According to r²SCAN, TaNbMo<sub>12</sub> [R-3] ((0001) in-plane biaxial strain of +0.75%) has a strain normal to the (0001) plane of -0.735 %.

At the r²SCAN level, CoAgCu<sub>3</sub> [R3m] ((0001) in-plane biaxial strain of -1%) shows a strain normal to the (0001) plane of 0.710 %.

At the r²SCAN level, Ca<sub>4</sub>Co<sub>3</sub>Ir<sub>3</sub>Pb<sub>2</sub> [R-3m] ((0001) in-plane biaxial strain of +3%) shows a strain normal to the (0001) plane of -1.758 %.

At the r²SCAN level, Mg<sub>2</sub>Sc<sub>2</sub>Pt<sub>3</sub> [R-3m] ((0001) in-plane biaxial strain of -3%) shows a strain normal to the (0001) plane of 3.471 %.

At the GGA-PBEsol level, WCrSi4C6 [P3m1] (+1.6% biaxial strain in the (0001) plane) shows a strain normal to the (0001) plane of -0.715 %.

According to r2SCAN+rVV10, HfSn<sub>2</sub>PtS<sub>8</sub> [P3m1] ((0001) in-plane biaxial strain of +1.2%) has a strain normal to the (0001) plane of -1.006 %.

According to HSE06, MgLa<sub>2</sub>SiO<sub>6</sub> [R-3] ((0001) in-plane biaxial strain of -1.2%) has a strain normal to the (0001) plane of 0.677 %.

According to r²SCAN, Mg<sub>2</sub>CoSn [P6<sub>3</sub>/mmc] ((0001) in-plane biaxial strain of -0.5%) has a strain normal to the (0001) plane of 0.320 %.

At the HSE06 level, KCdCrBr<sub>6</sub> [P312] ((0001) in-plane biaxial strain of +0.5%) shows a strain normal to the (0001) plane of -0.666 %.

At the GGA-PBEsol level, Rh<sub>4</sub>NiCu<sub>5</sub> [P3m1] ((0001) in-plane biaxial strain of +0.5%) shows a strain normal to the (0001) plane of -0.375 %.

According to r²SCAN, Nb<sub>3</sub>AlN<sub>2</sub> [P6<sub>3</sub>/mmc] ((0001) in-plane biaxial strain of -1%) has a strain normal to the (0001) plane of 0.942 %.

At the r2SCAN+D3(BJ) level, Sn<sub>2</sub>Ta<sub>2</sub>SSe<sub>7</sub> [P3m1] ((0001) in-plane biaxial strain of +0.8%) shows a strain normal to the (0001) plane of -0.507 %.

According to r²SCAN, TaOsAgO6 [P312] (-1% biaxial strain in the (0001) plane) has a strain normal to the (0001) plane of 1.180 %.

According to r²SCAN, Zr<sub>5</sub>CdPb<sub>3</sub> [P6<sub>3</sub>/mcm] ((0001) in-plane biaxial strain of -1%) has a strain normal to the (0001) plane of 0.575 %.

At the HSE06 level, LaInS<sub>2</sub> [R-3m] ((0001) in-plane biaxial strain of -3%) shows a strain normal to the (0001) plane of 2.421 %.

According to GGA-PBEsol, ZrSiC<sub>2</sub> [P3m1] ((0001) in-plane biaxial strain of +1%) has a strain normal to the (0001) plane of -0.626 %.

According to r²SCAN, Pt<sub>9</sub>LiAg<sub>2</sub> [P-3m1] ((0001) in-plane biaxial strain of -0.8%) has a strain normal to the (0001) plane of 0.760 %.

At the r2SCAN+rVV10 level, GeSb<sub>6</sub>S<sub>10</sub> [R-3m] ((0001) in-plane biaxial strain of -3%) shows a strain normal to the (0001) plane of 2.777 %.

According to r²SCAN, Zr<sub>3</sub>TaC<sub>2</sub>N<sub>2</sub> [R-3m] ((0001) in-plane biaxial strain of +2%) has a strain normal to the (0001) plane of -1.328 %.

According to r²SCAN, CoNi<sub>3</sub>GeSi<sub>3</sub> [R3] ((0001) in-plane biaxial strain of +3%) has a strain normal to the (0001) plane of -2.869 %.

At the r²SCAN level, Ge<sub>4</sub>Si<sub>7</sub>C [P3m1] ((0001) in-plane biaxial strain of -0.75%) shows a strain normal to the (0001) plane of 0.284 %.

According to HSE06, Hg<sub>2</sub>Zn<sub>5</sub>S<sub>5</sub>Se<sub>2</sub> [R3m] ((0001) in-plane biaxial strain of -0.8%) has a strain normal to the (0001) plane of 0.551 %.

At the r²SCAN level, Hf2TaCo9 [R-3m] (+1.5% biaxial strain in the (0001) plane) shows a strain normal to the (0001) plane of -1.120 %.

According to HSE06, Na<sub>5</sub>H<sub>4</sub>F [R-3m] ((0001) in-plane biaxial strain of -0.5%) has a strain normal to the (0001) plane of 0.196 %.

According to r2SCAN+rVV10, Nb<sub>4</sub>WSe<sub>10</sub> [R3m] ((0001) in-plane biaxial strain of +3%) has a strain normal to the (0001) plane of -1.419 %.

At the HSE06+D3 level, HfSn2Se6 [R-3] (-2% biaxial strain in the (0001) plane) shows a strain normal to the (0001) plane of 1.137 %.

At the HSE06+D3 level, ScSiSe<sub>3</sub> [R-3] ((0001) in-plane biaxial strain of +4.5%) shows a strain normal to the (0001) plane of -2.505 %.

According to HSE06, Li<sub>14</sub>Mn<sub>2</sub>O<sub>9</sub> [P-3] ((0001) in-plane biaxial strain of +2%) has a strain normal to the (0001) plane of -1.460 %.

According to r²SCAN, TaWMo<sub>2</sub>Co<sub>12</sub> [P-6m2] ((0001) in-plane biaxial strain of +2%) has a strain normal to the (0001) plane of -1.273 %.

At the GGA-PBEsol level, Fe<sub>3</sub>CoSi<sub>4</sub> [R3] ((0001) in-plane biaxial strain of +1.2%) shows a strain normal to the (0001) plane of -0.700 %.

According to r2SCAN+D3(BJ), TlGaSeTe [P-6m2] ((0001) in-plane biaxial strain of -3%) has a strain normal to the (0001) plane of 2.750 %.

At the r2SCAN+D3(BJ) level, W4Se5Te3 [P3m1] (+2% biaxial strain in the (0001) plane) shows a strain normal to the (0001) plane of -0.970 %.